Simulation summary

Hf2NbAl (Cmcm); GGA-PBEsol; density of states within about 0.2 eV of the Fermi level 0.795 states/eV per atom; shear modulus (Hill average) 51.20 GPa; Young's modulus (Hill average) 135.7 GPa; Poisson's ratio (Hill average) 0.325; longitudinal speed of sound in a polycrystal 4.332 km/s; transverse speed of sound in a polycrystal 2.205 km/s
C₁₂H₁₂N₂Te₂ (P1̄), P = 1 GPa; mBEEF; calculated band gap 1.7 eV
Sc2CuC2 (C2/m); LAK (remark: doubtful: it includes the strain energy of another functional's geometry); formation energy -0.2 eV per atom
CrC₂ (P6/mmm); DFT-LDA (remark: not the ground state; doubtful: it relaxed to a cell whose proportions differ from the given one's by over 8%); formation energy 0.9 eV per atom
RhTi₂ (I4/mmm); rSCAN (remark: doubtful: it includes the strain energy of another functional's geometry); formation energy -0.7 eV per atom
NbSnSrNaO₆ (F4̄3m); HSE06+BSE; binding energy of the lowest direct exciton 1.191 eV; refractive index at 589 nm with excitons 2.103
AlCuS₂ (P4₂/m); HSE06 hybrid DFT; calculated band gap 4.4 eV [experiment: AlCuS2 (I-42d): band gap 3.45 eV]
Ga₃Ir₂Mg₂ (C2/m), biaxially strained by +2.4% in the (001) plane; r2SCAN meta-GGA; volume 17 Å³ per atom
A15 Cr₃Ge, [111] axis strained uniaxially by -0.5%; r2SCAN meta-GGA; density of states within about 0.2 eV of the Fermi level 0.715 states/eV per atom; energy relative to the unstrained cell 0.332 meV/atom; uniaxial stress, positive in tension -1.740 GPa
InLiS (R-3m); PET-OMat-S (machine-learned potential); formation energy -0.4 eV per atom
AlFeNaH₆ (P312), biaxially strained by -0.75% in the (0001) plane; GLLB-SC; calculated smallest direct gap 2.967 eV
Hf₃Si₃N₈ (R3), biaxially strained by +1.5% in the (0001) plane; GGA-PBEsol; volume 12 Å³ per atom
BeCd₃S₂Te₂ (Pm), under biaxial strain of +1.5% in the (001) plane, other dimensions fixed; GLLB-SC; calculated band gap 1.1 eV
Pt₂NbCd (P4/mmm); PET-OMAD-S (machine-learned potential); volume 16 Å³ per atom
Mo₂TaS₃Se₃ (Cm); r2SCAN+rVV10; formation energy -0.9 eV per atom
CuNiLaNaAs₂ (P6̄m2), biaxially strained by +0.8% in the (0001) plane; HSE06 hybrid DFT; volume 21 Å³ per atom